- baddeleyite (ZrO<sub>2</sub>), nickel dopant on a zirconium site (NiZr), N↑ − N↓ equivalent to 2 μB at q = +2 and 1 μB at q = +1, higher-lying local minimum at q = +2: HSE06 + one-dimensional multiphonon theory (remark: the same atoms are lower as another defect; the host also self-traps holes; from an extrapolated curve; such values missed their lab check badly, and real capture can be far faster) direct multiphonon-emission cross section for valence-band hole capture at 300 K, q = +1 1.9e-18 cm², direct multiphonon-emission cross section for valence-band hole capture at 150 K, q = +1 3.2e-20 cm², direct multiphonon-emission cross section for valence-band hole capture at 450 K, q = +1 1.4e-17 cm², hole capture coefficient C<sub>p</sub> at 300 K by direct multiphonon capture, initial charge state +1 1.2e-11 cm³/s, activation energy of the hole capture cross section near 300 K for charge state +1 0.14 eV